DFT-r2SCAN gives the (11-20) facet of ordered Mg0.25Zn0.75Se0.75Te0.25 (space group No. 160) (8.2 Å thick film) a specific surface energy of 0.38 J m⁻².
DFT-r2SCAN gives the (001) facet of VOF (space group No. 62) (10.3 Å thick film) a specific surface energy of 2.14 J m⁻².
mBEEF predicts that the (001) surface of CaCo4Sn6 (space group I-42m) (4.6 Å film) (remark: doubtful: it includes the strain energy of another functional's geometry) has a specific surface energy of 1.18 J m⁻².
PET-MAD-S 1.6 (machine-learned potential) predicts that the (100) surface of Ti5As2S (space group Pbam) (10.2 Å film) has a specific surface energy of 2.07 J m⁻².
DFT-r2SCAN predicts that the (100) facet of Ba2Cu3Se2O2 (space group No. 139) (6.0 Å thick film) has a specific surface energy of 0.76 J m⁻².
DFT-r2SCAN predicts that the (10-10) facet of Sc2RhGa3 (space group No. 194) (9.1 Å thick film) has a specific surface energy of 1.31 J m⁻².
DFT (LDA) predicts that the (110) facet of Ca5Mg4Y (space group No. 123) (10.9 Å thick film) (remark: doubtful: it includes the strain energy of another functional's geometry) has a specific surface energy of 0.75 J m⁻².
MACE-MPA-0 (machine-learned potential) gives the (100) surface of Sc3AuO6 (space group P-1) (9.6 Å film) a specific surface energy of 1.31 J m⁻².
optB88-vdW predicts that the (110) facet of Cs2TcBr6 (space group No. 225) (7.4 Å thick film) (remark: doubtful: it includes the strain energy of another functional's geometry) has a specific surface energy of 0.25 J m⁻².
MACE-MPA-0 (machine-learned potential) gives the (110) facet of PtPd3Au2 (space group No. 123) (11.9 Å thick film) a specific surface energy of 1.41 J m⁻².
DFT-PBEsol gives the (010) facet of CdSnHg2Se4 (space group No. 31) (15.0 Å thick film) a specific surface energy of 0.17 J m⁻².
DFT-HSE06 gives the (001) facet of CaMg4Au2 (space group No. 136) (8.9 Å thick film) (remark: doubtful: it includes the strain energy of another functional's geometry) a specific surface energy of 0.86 J m⁻².
DFT-PBEsol predicts that the (110) surface of MoCu (space group P4/mmm) (9.1 Å film) has a specific surface energy of 2.71 J m⁻².
DFT-r2SCAN predicts that the (10-11) facet of Ni3Cu2 (space group No. 166) (6.4 Å thick film) (remark: doubtful) has a specific surface energy of 2.21 J m⁻².
EAM (force field) predicts that the (010) facet of PtAg3 (space group No. 12) (7.1 Å thick film) has a specific surface energy of 1.41 J m⁻².
PBEsol+D3 predicts that the (100) surface of BiInO3 (space group Pna21) (6.0 Å film) (remark: doubtful: it includes the strain energy of another functional's geometry) has a specific surface energy of 1.16 J m⁻².
DFT-r2SCAN gives the (100) facet of Pd6SnTe2 (space group No. 107) (8.0 Å thick film) a specific surface energy of 0.94 J m⁻².
vdW-DF-cx predicts that the (11-20) facet of BaPdO3 (space group No. 186) (8.5 Å thick film) (remark: doubtful: it includes the strain energy of another functional's geometry) has a specific surface energy of 1.01 J m⁻².
DFT-r2SCAN predicts that the (110) surface of Sc2RuPd (space group P4/mmm) (6.8 Å film) has a specific surface energy of 1.86 J m⁻².
DFT-PBEsol gives the (010) facet of K2AgAuS2 (space group No. 12) (6.3 Å thick film) a specific surface energy of 0.18 J m⁻².
DFT-HSE06 gives the (11-20) facet of HgGeS (space group No. 156) (8.9 Å thick film) (remark: doubtful: it includes the strain energy of another functional's geometry) a specific surface energy of 0.17 J m⁻².
TM predicts that the (110) facet of HfZrBi (space group No. 107) (5.3 Å thick film) (remark: doubtful: it includes the strain energy of another functional's geometry) has a specific surface energy of 1.25 J m⁻².
optPBE-vdW gives the (100) facet of Pb3SSe2 (space group No. 11) (14.8 Å thick film) a specific surface energy of 0.49 J m⁻².
MACE-MPA-0 (machine-learned potential) predicts that the (010) facet of CoNiCu4 (space group No. 8) (3.7 Å thick film) has a specific surface energy of 1.72 J m⁻².